Na₂Li₂ZrS₂O₂ (C2/m, monoclinic) / MACE-MPA-0+D3(BJ) (machine-learned potential) / bulk modulus: 60 GPa
YPd₂Sn₂(100) surface (P4/nmm, tetragonal), d_slab = 4.4 Å / DFT (r2SCAN) / density of states within about 0.2 eV of the Fermi level: 0.539 states/eV per atom
NbO₂(001) surface (P2₁/c, monoclinic), d_slab = 10.1 Å / r2SCAN+rVV10 / electron affinity: 4.16 eV
MnRhP (Pnma, orthorhombic) / DFT (PBEsol) / lattice constant a: 6.065 Å / lattice constant b: 3.586 Å / lattice constant c: 7.015 Å / density: 8.222 g/cm³ / mean distance to the nearest neighbour: 2.312 Å / shortest distance between two atoms: 2.254 Å
Mg₂BiN (R3̄m, rhombohedral) / PET-MAD-S 1.6 (machine-learned potential) / lowest optical phonon at the zone centre (negative if imaginary): 23.66 cm⁻¹
Y₆Zn₅Al (Cmmm, orthorhombic), V_Zn⁰ center (site 3 of 3), 36 atoms per supercell, pure elements as reference / hybrid DFT (HSE06) (remark: doubtful: it includes the strain energy of another functional's geometry) / defect formation energy: 1.50 eV
Au3Ag (P63/mmc), (0001) surface, 7.2 Å film / MS0 / theoretical band gap: 0.00 eV
Ba3CaNi (R-3m), Al substituting for Ni, 1 in 7 / DFT (r2SCAN) / density of states within about 0.4 eV of the Fermi level: 1.016 states/eV per atom
SrLaTi2O6 (Pmn21) / HISS / density of states within about 0.4 eV of the Fermi level: 0.245 states/eV per atom
Ti₆NbBi (Amm2, orthorhombic), Ag_Bi center, sublattice concentration 1/4 / hybrid DFT (HSE06) (remark: doubtful: it includes the strain energy of another functional's geometry) / substitution energy: 1.30 eV
Ag₂In₂Sn(101) surface (P4/mbm, tetragonal), d_slab = 6.1 Å / DFT (r2SCAN) / mean distance to the nearest neighbour: 2.795 Å / distance between the film's outermost nuclei: 4.457 Å / shortest distance between two atoms: 2.751 Å
La2Ir2O7 (Fd-3m), S substituting for O (next to 4 La), 1 in 28 / DFT (r2SCAN) / substitution energy: 6.90 eV
HfZrN(112̄0) surface (P3m1, trigonal), d_slab = 8.1 Å / mBEEF (remark: doubtful: it includes the strain energy of another functional's geometry) / surface energy: 1.98 J/m2
NbRh₂Zn(100) surface (I4/mmm, tetragonal), d_slab = 6.1 Å / HISS / work function: 4.36 eV
Ca4La (R-3m), (11-20) surface, 7.6 Å film / r2SCAN+SOC (remark: doubtful: it includes the strain energy of another functional's geometry) / surface energy: 0.60 J/m2
La3CuAl3Si2 (P31m), neutral Cu interstitial, 27-atom cell / DFT (r2SCAN) / largest shift of a host atom: 0.531 Å